Computed values

Compound; Space group; Theory; Formation energy per atom [eV atom⁻¹]
Ti2Cu3Ag; No. 187; r2SCAN meta-GGA; -0.02